| Compound | Symmetry | System | Method | Remark | ²⁰⁹Bi isotropic hyperfine coupling constant A_iso [MHz] | Anisotropic ²⁰⁹Bi hyperfine constant b (A∥ = a + 2b) [MHz] |
|---|---|---|---|---|---|---|
| Si | - | Bi_Si-Pt_Si pair, charge 0, spin 1/2, about Cs symmetry, nucleus: Bi with 3 Si at 2.62 to 2.63 Å and 1 Pt at 2.65 Å, part of the defect, 2.65 Å from the atom with the most spin | HSE06 | the ground state is unsure; the isotropic part lacks core polarization | 3573 | 153 |
| anatase TiO2 | I41/amd | Bi on Ti's site, charge 0, spin 1/2, about D2d symmetry, nucleus: Bi with 6 O at 2.11 to 2.18 Å, part of the defect and with the most spin | HSE06 | this charge is never the stable one; the isotropic part lacks core polarization | 29343 | -9.78 |